DFT results

* Sc2Sb2S3Te3 (P2/m): BEEF-vdW (remark: doubtful: the gap is so narrow that the bands may be crossed or inverted) calculated smallest valence-to-conduction band gap at the same k-point 0.748 eV